First-principles data

With r2SCAN, we obtain for IrLaPt (Imma) a calculated electronic band gap E_g with SOC included of 0.00 eV.